DFT results

1. SnSi2 in Fm-3m, No. 225: PET-OMAD-S (machine-learned potential) energy relative to the P-3m1 structure 541.8 meV/atom